Simulation summary

Task: estimate the DFT-r2SCAN result for La_Ni at the NiSi(001)/Si(001) interface (1.12×10¹⁴ per cm²) (remark: another sort of site lies lower; the contact is strongly strained; an idealized interface; this method failed its lab check).
Answer: energy to transfer the dopant from the NiSi interior to the interface -3.94 eV

Task: estimate the DFT-r2SCAN result for arsenic impurity on the Si site at the 4H-SiC(0001)/Ti₃SiC₂(0001) interface (0.76×10¹⁴ per cm²) (remark: the reference site may not be converged; an idealized interface; this method failed its lab check on Si and Ge).
Answer: E_interface − E_bulk(4H-SiC) of the dopant -1.85 eV and energy to transfer the dopant from the Ti₃SiC₂ interior to the interface 2.27 eV

Q: What does DFT-r2SCAN give for N segregated on the Si site at the C49-TiSi₂(131)/Si(111) contact interface (0.65×10¹⁴ per cm²) (remark: another sort of site lies lower; a nearly equal site gives another shift; the reference site may not be converged; an idealized interface; this method failed its lab check)?
A: The energy of segregation from the silicon interior to the interface is -1.72 eV and the dopant segregation energy, C49-TiSi₂ bulk to interface is -1.49 eV.

Task: estimate the DFT-r2SCAN result for NiSi₀.₅Ge₀.₅(010) contact on Si₀.₅Ge₀.₅(001) with N at the Ge or Si site of the interface (1.62×10¹⁴ per cm²) (remark: another sort of site lies lower; a lone dopant may differ; an idealized interface; this method failed its lab check).
Answer: energy to transfer the dopant from the Si₀.₅Ge₀.₅ interior to the interface -1.71 eV, energy to transfer the dopant from the NiSi₀.₅Ge₀.₅ interior to the interface -2.57 eV, solute energy within NiSi₀.₅Ge₀.₅ referenced to that within Si₀.₅Ge₀.₅ 0.86 eV and dopant-induced shift of the electron Schottky barrier -0.04 eV